first transition state in the aqueous cleavage of the Hf-O bond of HfF3-OSi(OH)3 (a cluster model of a silicate of Hf) by HCl, 3 further explicit waters, etchant at 1 mol/L, its parts already together, a path on which the metal first binds the new group; at this point: Hf-Cl forms | ωB97M-V/SMD//B3LYP-D4 | Hf-O Wiberg bond order (bond to the leaving group) 0.72 | net atomic charge of the leaving O from IAO population analysis -0.98 e | Wiberg bond index (WBI) for the incipient Hf–Cl bond 0.19
transition state 1 in the aqueous-phase Hf–O scission of the HfO₂ model cluster Hf(OH)₃-OHf(OH)₃ by HF, 1 further explicit water, etchant at 1 mol/L, a path on which the metal first binds the new group; at this point: Hf-F forms and H transfer | ωB97M-V/SMD//B3LYP-D4 | Hf-O Wiberg bond order (bond to the leaving group) 0.91 | central Hf atomic charge (IAO) 1.85 e | net atomic charge of the leaving O from IAO population analysis -0.86 e | Wiberg bond index (WBI) for the incipient Hf–F bond 0.06
intermediate in the aqueous cleavage of the Hf-O bond of Hf(OH)3-OTi(OH)3 (a cluster model of doped or mixed HfO2) by F⁻, 3 further explicit waters, etchant at 1 mol/L, a path on which the metal first binds the new group; at this point: with the bond whole and a new group other than water on the metal | ωB97M-V/SMD//B3LYP-D4 | Hf-O Wiberg bond order (bond to the leaving group) 0.61 | central Hf atomic charge (IAO) 1.72 e | net atomic charge of the leaving O from IAO population analysis -0.77 e | Wiberg bond order of the new Hf–F bond 0.62